Calculated properties

| Formula | Symmetry | Method | Calculated energy gap [eV] |
|---|---|---|---|
| La2Mg2Ir3Si3 | P-4m2, No. 115 | PBE | 0.0 |
| Li2SiAs2 | P212121, No. 19 | HSE06 | 2.0 |